Ti5Co6Cu in C2/m / r2SCAN / lattice parameter a: 7.333 angstrom / unit-cell parameter b: 12.04 angstrom / lattice constant c: 4.045 angstrom
cubic Pt<sub>7</sub>Pd in Fm-3m, cubic, gold-for-platinum substitution (next to 12 Pt), 1 of 28 replaced / MS-B86bl (remark: doubtful: it includes the strain energy of another functional's geometry) / energy of substitution: 0.45 eV
Mg2SiO4 in Cmc21, Pt substituting for Si, 1 in 10 / LDA / calculated widest band gap in the vicinity of the Fermi level: 2.213 eV / calculated E<sub>LUMO</sub> − E<sub>HOMO</sub>: 2.213 eV [experiment: undoped Mg2SiO4 (forsterite, Pnma): band gap = 7.8 eV]
thortveitite-type Zn<sub>2</sub>V<sub>2</sub>O<sub>7</sub> / TM / calculated widest band gap in the vicinity of the Fermi level: 2.106 eV / calculated E<sub>LUMO</sub> − E<sub>HOMO</sub>: 2.106 eV
hexagonal Ti<sub>2</sub>SnN in P6<sub>3</sub>/mmc, hexagonal / HSE03 / calculated VBM–CBM gap: 0.00 eV
tetragonal NiFe in P4/nmm, tetragonal, (100) slab, 7.3 Å thick film / r2SCAN / total magnetic moment per atom: 1.80 Bohr magnetons per atom
Pt5S4Se6 in P-3m1 / HSE06+D3(BJ) / calculated widest band gap in the vicinity of the Fermi level: 0.428 eV / calculated E<sub>LUMO</sub> − E<sub>HOMO</sub>: 0.428 eV
TiRh8, (110) film, about 11 Å thick ({100} on the underlying cubic axes), with Ru for the outermost Rh / HISS / workfunction: 4.64 eV
cubic AgGa<sub>7</sub> in Fm-3m, cubic, neutral silver monovacancy, Ga-rich environment, 32 atoms per supercell / HSE06 (remark: doubtful: it includes the strain energy of another functional's geometry) / ΔE<sub>f</sub>: 0.51 eV
PbN₃Br in Pnma, C substituting for N (site 3 of 3), 1 in 24 / HSE06 (remark: doubtful: it includes the strain energy of another functional's geometry) / energy of substitution: 2.43 eV
Y4Zn3Sn in R-3m / PBEsol / bulk modulus: 68 GPa
trigonal YHf<sub>2</sub>N<sub>3</sub> in P-3m1, trigonal, (11-20) slab, 9.7 Å thick film / HSE06 / density of states within about 0.2 eV of the Fermi energy: 0.244 states/eV per atom
tetragonal Ba<sub>2</sub>SrZn in P4mm, tetragonal, (110) slab, 8.5 Å thick film / PBEsol / surface energy per unit area: 0.42 J/m2
triclinic HgZnC<sub>4</sub>N<sub>4</sub>Se<sub>4</sub> in P1, triclinic / DD-r²SCANH / calculated widest band gap in the vicinity of the Fermi level: 4.822 eV / calculated E<sub>LUMO</sub> − E<sub>HOMO</sub>: 4.822 eV
MnFe3Ni in I4mm, (110) surface, 9.8 Å film / PBEsol (remark: doubtful) / workfunction: 4.88 eV
monoclinic KTlTeSe<sub>4</sub> in Cm, monoclinic, neutral potassium monovacancy, 28-atom simulation cell, with respect to the elemental phases / HSE06 (remark: doubtful: it includes the strain energy of another functional's geometry) / ΔE<sub>f</sub>: 3.13 eV
Pt3Pd in P63/mmc, (0001) surface, 7.0 Å film / HISS / workfunction: 6.03 eV
tetragonal Ti<sub>5</sub>NbMo<sub>4</sub>Co<sub>2</sub> in I4/mmm, tetragonal / r²SCAN+rVV10 / density of states within about 0.4 eV of the Fermi energy: 0.899 states/eV per atom / spin polarization around the Fermi energy: 4.02 % / largest single-site spin moment (m<sub>max</sub>): 1.258 μ_B / ΔE<sub>mix</sub> vs. P4/mmm Ti<sub>3</sub>Mo<sub>2</sub>Co and P4/mmm Nb<sub>3</sub>Mo<sub>2</sub>Co: -39.10 meV per atom
Ba5Nb4O15 in P-3m1 / LDA (remark: doubtful: it includes the strain energy of another functional's geometry) / formation enthalpy: -3.51 eV/atom
tetragonal Rh<sub>2</sub>Pt in I4/mmm, tetragonal, (100) slab, 6.8 Å thick film / PBEsol / density of states within about 0.2 eV of the Fermi energy: 1.816 states/eV per atom
TaMoRu₃Pt₃ in P6̄m2, Co substituting for Pt, 1 in 9 / PBEsol / energy of substitution: 0.56 eV
Fe2CoPt3 in P2/m / PBEsol / density of states within about 0.2 eV of the Fermi energy: 0.848 states/eV per atom / spin polarization around the Fermi energy: -53.24 % / Voigt–Reuss–Hill shear modulus: 109.8 GPa / VRH-averaged elastic modulus E: 285.1 GPa / largest single-site spin moment (m<sub>max</sub>): 2.941 μ_B / Hill-averaged Poisson ratio: 0.298
trigonal CsAgPbF<sub>6</sub> in P312, trigonal, neutral lithium at an interstitial site, 27-atom simulation cell / DD-r²SCANH / calculated widest band gap in the vicinity of the Fermi level: 3.997 eV / calculated E<sub>LUMO</sub> − E<sub>HOMO</sub>: 3.997 eV / total spin moment per cell: 1 μ_B / largest single-site spin moment (m<sub>max</sub>): 0.265 μ_B
WSiC2 in R3m, (11-20) surface, 9.3 Å film / r2SCAN / calculated VBM–CBM gap: 0.00 eV